DFT results

compound, case, theory, remark, C_Q(⁷¹Ga) [MHz]
amorphous form of InGaZnO4, "Ga atom (bonded to 5 O; 3.90 Å from the defect) at an O vacancy (charge 0; the missing O was bonded to 2 Ga and 1 Zn; nearest metals Ga at 1.4 Å, Ga at 1.5 Å, Zn at 2.8 Å, In at 2.9 Å and In at 3.4 Å)", HSE06 on r2SCAN geometries, such values missed their lab check; a learned potential made the glass; includes a lasting rearrangement of the glass, -16.6